compound; symmetry; system; method; remark; result
AuCu2Sn; Pmmn; -; PBEsol; -; density of states within about 0.2 eV of the Fermi level 0.255 states/eV per atom
TaMoSSe3; P3m1; -; rev-vdW-DF2; -; density of states within about 0.2 eV of the Fermi level 0.442 states/eV per atom
L12 TiPt3; -; +1.2% (001) biaxial strain; PBEsol; -; "density of states within about 0.2 eV of the Fermi level 0.433 states/eV per atom; mean Fermi velocity 2.599 10⁵ m/s; energy relative to the unstrained cell 4.499 meV/atom; mean in-plane stress, positive in tension 4.193 GPa"
RuCrN2; P3m1; cell parameters taken from RuWN2; LDA; -; "density of states within about 0.2 eV of the Fermi level 0.768 states/eV per atom; spin polarisation near the Fermi level -3.74 %; largest spin moment on one atom 0.709 μB"
TaW2; I4/mmm; -; PBE; -; "density of states within about 0.2 eV of the Fermi level 0.408 states/eV per atom; mean Fermi velocity 7.367 10⁵ m/s"
RuRhCo; Imm2; -; PBE; -; "density of states within about 0.2 eV of the Fermi level 1.242 states/eV per atom; mean Fermi velocity 3.391 10⁵ m/s; spin polarisation near the Fermi level -18.74 %; largest spin moment on one atom 0.970 μB"
PbGeSi4; P3m1; -; r2SCAN; doubtful; density of states within about 0.2 eV of the Fermi level 0.070 states/eV per atom
LiPd2Pb; Fm-3m; -; AM05; -; "density of states within about 0.2 eV of the Fermi level 0.420 states/eV per atom; mean Fermi velocity 8.032 10⁵ m/s; elastic constant C11 103.7 GPa; elastic constant C12 108.1 GPa; elastic constant C44 47.21 GPa"
HfZrBi2Br2; -; isolated sheet, strained +1% along both in-plane axes; LDA; -; density of states within about 0.2 eV of the Fermi level 0.512 states/eV per atom
SnCd2SeTe2; P-3m1; on the lattice of SnGe2SeTe2; TPSS; -; density of states within about 0.2 eV of the Fermi level 0.157 states/eV per atom
ordered Sn0.1Si0.4Ge0.5; R3m; -; PBE; -; density of states within about 0.2 eV of the Fermi level 0.056 states/eV per atom
Ni2AuBi; Fm-3m; -; PW91; -; "density of states within about 0.2 eV of the Fermi level 0.532 states/eV per atom; mean Fermi velocity 5.362 10⁵ m/s"
LaAg2; P6/mmm; cell parameters taken from LaCu2; PBEsol; -; "density of states within about 0.2 eV of the Fermi level 0.574 states/eV per atom; mean Fermi velocity 5.629 10⁵ m/s"
WMoRhCo; Pmmm; 7.5 GPa; r2SCAN; -; "density of states within about 0.2 eV of the Fermi level 0.498 states/eV per atom; mean Fermi velocity 6.411 10⁵ m/s"
Hf3MoN2; Amm2; -; PBEsol; -; density of states within about 0.2 eV of the Fermi level 0.487 states/eV per atom
RuBC; P6_3mc; -; LAK; -; density of states within about 0.2 eV of the Fermi level 0.553 states/eV per atom